Computed values

diamond cubic Si (Fd-3m), Al on Si's site next to B on Si's site, charge -1, spin 1/2, about C3v symmetry, nucleus: Si with 3 Si at 2.34 to 2.37 Å and 1 Al at 2.46 Å, 3.99 Å from the atom with the most spin, mean of 3 alike / hybrid DFT (HSE06) (remark: probably depends on the cell's size; the isotropic part lacks core polarization) / principal ²⁹Si hyperfine value (smallest in size) -0.38 MHz / principal ²⁹Si hyperfine value (middle in size) -0.84 MHz / principal ²⁹Si hyperfine value (largest in size) -8.19 MHz